Calculated properties

Task: estimate the r2SCAN+rVV10 result for tetragonal (P42/nmc) ZrO2 with La on 12.5% of the cation sites and compensating vacancies on 3.12% of the O sites, with the dopants filling adjacent cation planes in turn, normal to the polar phase's a axis (Zr28La4O62 periodic cell, no epitaxial constraint, relaxed lattice) (remark: this method missed its lab check; a more distorted form of the stress-free polar phase is lower; the tetragonal cell is distorted, and is tetragonal only on average).
Answer: relative energy with respect to the ferroelectric Pca2_1 phase -49.9 meV per formula unit

Q: What does r2SCAN ΔSCF on r2SCAN+rVV10 geometries give for an N atom (bonded to 2 C and Hf, and to Ti of the surface; N-C 1.46 to 1.47 Å, N-Hf 2.20 Å, N-surface Ti 2.29 Å; one of 2 alike) of intact adsorbed Hf(NMe2)4 on bare (100) face of TiN (at a coverage of 0.86/nm²) (remark: its lab check passed, but had no case like this)?
A: The N 1s BE shift from the substrate line (initial-state part only) is 0.70 eV.

Task: estimate the optB88-vdW//rev-vdW-DF2 result for SiCl2I(ads) → SiCl2(ads) + I(ads) on Si-terminated RhSi(011) (MnP type, axes b < a < c) (remark: not checked against measurements).
Answer: ΔE_rxn (species adsorbed separately) -0.51 eV

Task: estimate the DFT-PBEsol result for C-doped polar orthorhombic Hf0.5Zr0.5O2 (Pca2₁) with C on 3.12% of cation sites (mechanically free, single Zr16Hf15CO64 SQS, monodomain, long axis as 1, polarization as 3, sign of P taken from the fluorite reference) (remark: not checked against measurements).
Answer: stiffness matrix element C11 357 GPa, stiffness matrix element C22 365 GPa, stiffness matrix element C33 368 GPa, stiffness matrix element C23 125 GPa, stiffness matrix element C13 114 GPa and stiffness matrix element C12 138 GPa

Q: What does rev-vdW-DF2 give for the band of the Si-H stretch of SiH bonded to three Si (one mode per cell) at the reacting site after the step SbH3(g) → SbH2* + H* (at the two atoms of one dimer (bare Si and bare Si)) on clean Si(001)-2×1 (2.4 nm² cell) (remark: not checked against measurements; the product may have lower forms)?
A: The IR intensity per cell with the field normal to the surface is 11 km/mol.

Task: estimate the RPBE ΔSCF on r2SCAN+rVV10 geometries result for an N atom (bonded to 2 C, and to Ir of the surface) of intact adsorbed pyridine on bare (111)-oriented iridium surface (at a coverage of 0.98/nm²) (remark: not checked against measurements).
Answer: core-level N 1s binding-energy shift (relative to N bonded to 2 C in gaseous pyridine, after adding the adsorbate-free surface's work function) -1.36 eV

Q: What does transition-state theory on optB88-vdW//r2SCAN+rVV10 (no better than guessing on published processes) give for the initial uptake of WCl5 after the inhibitor bis(dimethylamino)dimethylsilane (100 Pa; a layer with a one-molecule gap in each cell wherever it stays) on clean (110) surface of tungsten in comparison with amorphous SiO2 bearing 4.1 OH per square nanometer (precursor supplied at 10 Pa) (remark: r2SCAN+rVV10 missed its lab check on sticking probabilities; first steps on ideal surfaces, not a film's selectivity; one patch of a glass that a learned potential made; the slab has a lower form; this approach missed its lab check on selectivity; uptake on W(110) may be too high)?
A: The log10 of the uptake selectivity for W(110) over SiO2 (ratio of rates) at 250 °C is 3.9.

Task: estimate the r2SCAN+rVV10 on rev-vdW-DF2 geometries result for an ordered monolayer of the amine C4H11N (R-NH2 → RNH2*, R = butyl) on clean monoclinic WO3(001) (packing density 3.69 molecules/nm², 2 per supercell) (remark: not checked against measurements).
Answer: ΔE_rxn per molecule (vs uncoated surface + gas, negative if favourable) -1.90 eV

Q: What does rev-vdW-DF2 give for atomic H adsorbed on Ru(0001) precovered with 1.3 PhEt per nm² (1.59 nm² cell, PhEt: ethylbenzene) (remark: this method missed its lab check on clean surfaces)?
A: The formation energy with H2(g) as the reference state is -0.59 eV.

Q: What does HSE06-D3(BJ) on r2SCAN+rVV10 geometries give for free-standing pristine monolayer 1H-WSe2 (in a periodic sheet of 81 atoms)?
A: The theoretical gap between the filled and empty levels at Γ is 2.03 eV.

Task: estimate the r2SCAN with HSE06 band edges result for La replacing Ti (La_Ti) in anatase titanium dioxide (I41/amd, No. 141) (chemical potentials referenced to the elemental phases) (remark: not converged with the cell's size; not checked against measurements).
Answer: E_form (E_F at midgap) 3.37 eV and energetically most favorable charge state, Fermi level halfway between VBM and CBM -1 e

Q: What does DFT-r2SCAN give for H_i point defect near the interface of a-Al2O3 on a-InGaZnO4 (5.2 Å from interface 2 in a-Al2O3, bonded to 1 O for q = +1 and to 1 Al for q = -1) (remark: one site in one model; one charge is only metastable; the same calculation in HSE06 missed its lab check)?
A: The Fermi level above the amorphous InGaZnO4 VBM at which charge states +1 and 0 have equal formation energy is 4.47 eV and the Fermi level above the amorphous InGaZnO4 VBM at which charge states +1 and -1 have equal formation energy is 2.82 eV.

Q: What does a collision-limit estimate on ωB97M(2)//PBE0-D3(BJ) with Lindemann falloff give for the gas-phase reaction Al(N(CH3)2)2(Me-amd) → Al(CH3NCH2)(N(CH3)2)(Me-amd) + H (Me-amd: N,N'-dimethylacetamidinate) (remark: not checked against measurements)?
A: The upper bound on the rate constant as log10(k/s⁻¹), 300 °C, 100 Pa N2 is -16.3.

Q: What does PBEsol on r2SCAN geometries give for Cu replacing Ta (Cu_Ta) in hexagonal tantalum nitride (P-6m2, No. 187) (remark: not checked against measurements)?
A: The solution energy of Cu relative to bulk Cu and bulk Ta is 4.01 eV.

Q: What does harmonic transition-state theory on r2SCAN+rVV10//rev-vdW-DF2 give for the reaction cyclo[C(CH2CH3)CH2CH2CH2CH2CH]* → cyclo[C(CH2CH3)CH2CH2CH2CHCH]* + H* on Mo(321) (remark: the same calculation in rev-vdW-DF2 missed its lab check on barriers)?
A: The log10 of the forward rate constant in s⁻¹ at 200 °C is 11.8, the log10 of the forward rate constant in s⁻¹ at 300 °C is 12.0, the log10 of the forward rate constant in s⁻¹ at 400 °C is 12.2, the log10 of the reverse reaction rate per site in s⁻¹ at unit coverages and 300 °C is 2.7 and the log10 of the reactive sticking coefficient at 300 °C is 0.0.

Q: What does ωB97M-V//ωB97X-D3(BJ) give for the dissociation of InH3(CO)⁻ into InH2(CO) and H⁻ in the gas phase (remark: not checked against measurements)?
A: The ΔE_diss(0 K) is 2.90 eV.